Simulation summary

crystal; case; functional; remark; result
gaseous NbH3; name: niobium trihydride; binary-encounter-Bethe (BEB) theory on Hartree-Fock orbitals with an ωB97M-V threshold; "not checked against measurements; Hartree-Fock's electronic state may differ from DFT's; a structure keeps a stray imaginary mode"; "maximum total electron ionization cross section σ_max 7.34 Å²; incident electron energy at maximum ionization cross section 59 eV"
gaseous Mo(cod); name: (1,5-cyclooctadiene)molybdenum; binary-encounter-Bethe (BEB) theory on Hartree-Fock orbitals with an ωB97M-V threshold; "not checked against measurements; Hartree-Fock's electronic state may differ from DFT's"; "maximum total electron ionization cross section σ_max 26.9 Å²; incident electron energy at maximum ionization cross section 70 eV"
gaseous tBuNH2; name: tert-butylamine; binary-encounter-Bethe (BEB) theory on Hartree-Fock orbitals with an ωB97M-V threshold; -; maximum total electron ionization cross section σ_max 13.2 Å²
gaseous GeMeF3; name: trifluoro(methyl)germane; binary-encounter-Bethe (BEB) theory on Hartree-Fock orbitals with an ωB97M-V threshold; not checked against measurements; "maximum total electron ionization cross section σ_max 7.64 Å²; incident electron energy at maximum ionization cross section 104 eV"
gaseous Y(OMe)3; name: trimethoxoyttrium; binary-encounter-Bethe (BEB) theory on Hartree-Fock orbitals with an ωB97M-V threshold; "not checked against measurements; its ionization threshold is unsure; Hartree-Fock's electronic state may differ from DFT's"; "maximum total electron ionization cross section σ_max 17.7 Å²; incident electron energy at maximum ionization cross section 83 eV"
gaseous Ru(acac)2(CO); name: bis(acetylacetonato)(carbonyl)ruthenium; binary-encounter-Bethe (BEB) theory on Hartree-Fock orbitals with an ωB97M-V threshold; "not checked against measurements; Hartree-Fock's electronic state may differ from DFT's"; "maximum total electron ionization cross section σ_max 35.0 Å²; incident electron energy at maximum ionization cross section 84 eV"
gaseous FeF(CO)4; name: tetracarbonylfluoroiron; binary-encounter-Bethe (BEB) theory on Hartree-Fock orbitals with an ωB97M-V threshold; "not checked against measurements; its ionization threshold is unsure; Hartree-Fock's electronic state may differ from DFT's"; "maximum total electron ionization cross section σ_max 13.2 Å²; incident electron energy at maximum ionization cross section 110 eV"
gaseous SiF3Cl; name: chlorotrifluorosilane; binary-encounter-Bethe (BEB) theory on Hartree-Fock orbitals with an ωB97M-V threshold; -; maximum total electron ionization cross section σ_max 7.43 Å²
gaseous dioxane; name: 1,4-dioxane; binary-encounter-Bethe (BEB) theory on Hartree-Fock orbitals with an ωB97M-V threshold; -; maximum total electron ionization cross section σ_max 12.4 Å²
gaseous TaOCl; name: chlorooxotantalum; binary-encounter-Bethe (BEB) theory on Hartree-Fock orbitals with an ωB97M-V threshold; "not checked against measurements; Hartree-Fock's electronic state may differ from DFT's; a ground state's spin is unsure; spin-contaminated; lacks the spin-orbit correction"; "maximum total electron ionization cross section σ_max 9.14 Å²; incident electron energy at maximum ionization cross section 72 eV"
gaseous PhNHMe; name: N-methylaniline; binary-encounter-Bethe (BEB) theory on Hartree-Fock orbitals with an ωB97M-V threshold; -; maximum total electron ionization cross section σ_max 17.7 Å²
gaseous N2O; name: nitrous oxide; binary-encounter-Bethe (BEB) theory on Hartree-Fock orbitals with an ωB97M-V threshold; -; maximum total electron ionization cross section σ_max 3.96 Å²
gaseous AlMe(hfac); name: (hexafluoroacetylacetonato)(methyl)aluminium; binary-encounter-Bethe (BEB) theory on Hartree-Fock orbitals with an ωB97M-V threshold; not checked against measurements; "maximum total electron ionization cross section σ_max 20.0 Å²; incident electron energy at maximum ionization cross section 102 eV"
gaseous SOBr2; name: thionyl bromide; binary-encounter-Bethe (BEB) theory on Hartree-Fock orbitals with an ωB97M-V threshold; not checked against measurements; "maximum total electron ionization cross section σ_max 11.4 Å²; incident electron energy at maximum ionization cross section 72 eV"
gaseous cyclohexene; -; binary-encounter-Bethe (BEB) theory on Hartree-Fock orbitals with an ωB97M-V threshold; -; maximum total electron ionization cross section σ_max 14.6 Å²
gaseous S2F2; name: disulfur difluoride; binary-encounter-Bethe (BEB) theory on Hartree-Fock orbitals with an ωB97M-V threshold; -; maximum total electron ionization cross section σ_max 7.55 Å²
gaseous IrBr(CO)3; name: bromotricarbonyliridium; binary-encounter-Bethe (BEB) theory on Hartree-Fock orbitals with an ωB97M-V threshold; "not checked against measurements; Hartree-Fock's electronic state may differ from DFT's"; "maximum total electron ionization cross section σ_max 16.6 Å²; incident electron energy at maximum ionization cross section 82 eV"
gaseous PbH; name: lead monohydride; binary-encounter-Bethe (BEB) theory on Hartree-Fock orbitals with an ωB97M-V threshold; "not checked against measurements; too low, as an outer core shell is left out"; "maximum total electron ionization cross section σ_max 5.81 Å²; incident electron energy at maximum ionization cross section 42 eV"
gaseous CrOBr2; name: dibromooxochromium; binary-encounter-Bethe (BEB) theory on Hartree-Fock orbitals with an ωB97M-V threshold; "not checked against measurements; its ionization threshold is unsure; Hartree-Fock's electronic state may differ from DFT's"; "maximum total electron ionization cross section σ_max 11.6 Å²; incident electron energy at maximum ionization cross section 70 eV"
gaseous phenol; -; binary-encounter-Bethe (BEB) theory on Hartree-Fock orbitals with an ωB97M-V threshold; -; maximum total electron ionization cross section σ_max 13.9 Å²
gaseous ZrOCl; name: chlorooxozirconium; binary-encounter-Bethe (BEB) theory on Hartree-Fock orbitals with an ωB97M-V threshold; "not checked against measurements; Hartree-Fock's electronic state may differ from DFT's"; "maximum total electron ionization cross section σ_max 9.16 Å²; incident electron energy at maximum ionization cross section 72 eV"
gaseous NbMe3; name: trimethylniobium; binary-encounter-Bethe (BEB) theory on Hartree-Fock orbitals with an ωB97M-V threshold; "not checked against measurements; Hartree-Fock's electronic state may differ from DFT's"; "maximum total electron ionization cross section σ_max 14.9 Å²; incident electron energy at maximum ionization cross section 68 eV"
gaseous AsF3; name: arsenic trifluoride; binary-encounter-Bethe (BEB) theory on Hartree-Fock orbitals with an ωB97M-V threshold; not checked against measurements; "maximum total electron ionization cross section σ_max 5.48 Å²; incident electron energy at maximum ionization cross section 112 eV"
gaseous VO(NH2)3; name: triamidooxovanadium; binary-encounter-Bethe (BEB) theory on Hartree-Fock orbitals with an ωB97M-V threshold; "not checked against measurements; Hartree-Fock's electronic state may differ from DFT's"; "maximum total electron ionization cross section σ_max 12.1 Å²; incident electron energy at maximum ionization cross section 86 eV"